Ta6AgAu3 in Amm2 was studied in EAM (force field) (remark: doubtful: it relaxed to a cell whose proportions differ from the given one's by over 8%), where its Voigt–Reuss–Hill shear modulus equals 44.41 GPa, its Young's modulus E in the Hill approximation equals 121.5 GPa, its Γ-point frequency of the computational cell's topmost phonon branch equals 160.3 cm⁻¹, its excess enthalpy over a mechanical mixture of I4/mmm Ta$_{3}$Ag$_{2}$ and I4/mmm Ta$_{3}$Au$_{2}$ equals -5.822 meV atom⁻¹, its isotropic Poisson ratio (VRH) equals 0.368 and its longitudinal wave velocity of the polycrystalline aggregate equals 3.612 km s⁻¹.
MnFeCo4Pd2Ni8 in Fmmm was studied in r2SCAN-L (remark: doubtful: it includes the strain energy of another functional's geometry), where its ΔE$_{f}$ equals 0.01 eV/atom.
CoAl2S4 in I41/amd was studied in r2SCAN+rVV10 (remark: not the ground state), where its maximum site-projected spin moment equals 2.419 μ_B.
AuScBaTe$_{3}$ (001) in P2$_{1}$/m (9.6 Å thick) was studied in HSE06 hybrid DFT, where its theoretical E$_{g}$ equals 1.41 eV.
Within GGA-PBEsol, S replacing I (SI) (next to 2 Ca and 1 Sr) in a sheet of CaSr$_{2}$I$_{6}$ (sublattice concentration 1/18) is found to have a net μ$_{spin}$ per cell of 1 μ_B and a maximum site-projected spin moment of 0.517 μ_B.
BiCa$_{4}$Te$_{2}$I (100) in I4/mmm (15.8 Å thick) was studied in GGA-PBEsol, where its VBM depth below vacuum equals 4.03 eV.
ordered Mg$_{0.5}$Cd$_{0.5}$Te (010) in C2/m (8.4 Å thick) was studied in DFT-LDA, where its CBM depth below vacuum equals 4.71 eV.
Within HSE06 hybrid DFT, VCsCl$_{6}$ (110) in F-43m (14.2 Å thick) is found to have a theoretical smallest direct gap of 2.079 eV.
Within r2SCAN meta-GGA, Na$_{2}$FrAsS$_{4}$ (100) in I-42m (7.2 Å thick) is found to have a γ$_{surf}$ of 0.25 J m-2.
Mo12Rh3Pb in Fm-3 was studied in MACE-MPA-0 (machine-learned potential), where its cell volume per atom equals 16.0 Å3/atom.
A (110) film of MgGeO3 (about 8 Å thick, with Se for the outermost O) was studied in r2SCAN-L, where its CBM depth below vacuum equals 4.92 eV.
Within optPBE-vdW, a neutral H interstitial (H$_\text{i}$) in Hf$_{5}$Sb$_{3}$ in Fmmm (32-atom host supercell) is found to have an electronic density of states near the Fermi level (within about 0.4 eV) of 0.457 states/eV per atom.